First-principles data

- Cr2Zr2GeO12 (space group Pbcn): r²SCAN cell volume per atom 16.8 A^3/atom
- Na2Lu4Si8PN17 (space group Cm): DD-r2SCANH with spin-orbit coupling computed energy band gap 4.54 eV
- Sc3Pd2Pt6Sn4 (space group R-3m): r²SCAN formation energy -0.78 eV per atom
- SrSn2Bi(02-21) slab (space group R-3m): r2SCAN+rVV10 E_surf 0.57 J/m^2
- LiBiMg7Sn3O16 (space group P1): r²SCAN G-modulus 67 GPa, Young's modulus of elasticity 171 GPa
- NbTcTe(311) slab (space group F-43m): r²SCAN (remark: may be polar) E_surf 1.73 J/m^2
- Cs2BeTiS4 (space group Fddd): r²SCAN cell volume per atom 30.2 A^3/atom
- Ti4Ge4AsTe3 (space group P4mm): r²SCAN formation energy -0.58 eV per atom
- DyICl2 (space group C2/m): the free ion's multiplets 300 K effective moment of the f-block ion in the free-ion limit 10.6 Bohr magnetons
- Na4Cu6Cd2As4S13(110) slab (space group I-42m): r²SCAN (remark: may be polar) E_surf 0.46 J/m^2
- CaB2O4(101) slab (space group P21): r²SCAN E_surf 0.97 J/m^2
- Ag13Zn2(100) slab (space group P-1): r²SCAN E_surf 1.01 J/m^2
- Ni6Ru7Al12Te (space group P-4m2): r²SCAN net magnetic moment μ 0.00 μB per atom
- Zn2(NH3)Se2 (space group Pmn21): G₀W₀@r2SCAN (with r2SCAN's spin-orbit coupling added) computed G0W0+SOC direct band gap 3.14 eV, computed energy difference between the lowest direct and fundamental quasiparticle gaps (G₀W₀ including spin–orbit coupling) 0.00 eV
- Ru2TaIn(110) slab (space group Fm-3m): r²SCAN work function Φ 4.51 eV
- VO[BO2(OH)2](110) slab (space group P-1): r2SCAN+U+rVV10 (remark: perhaps lowered by a distortion) E_surf 0.36 J/m^2
- ZnIn5Al3SnN10 (space group P1), neutral N vacancy defect (Vac(N)), N-rich: r²SCAN formation energy 0.67 eV
- LiPaO3(021) slab (space group C2221): r2SCAN+rVV10 E_surf 0.68 J/m^2
- LiCoP (space group P-62m): r2SCAN+rVV10 net magnetic moment μ 0.00 μB per atom
- Mg2IrCu3 (space group P63/mmc): r²SCAN formation energy -0.17 eV per atom
- GeSi35C36 (space group P3m1): r²SCAN K0 225 GPa
- AgCu4O5 (space group I4/m): r2SCAN+rVV10 K0 124 GPa
- La12Ni8O27 (space group Cm): r2SCAN+U site magnetic moment (max.) 1.62 Bohr magnetons, μ_0M_s 0.00 T, energetic preference for ferromagnetism over the lowest-lying alternative ordering -37 meV per magnetic atom
- Cs8NaLi3Ge12As4 (space group R3): r²SCAN computed energy band gap 2.02 eV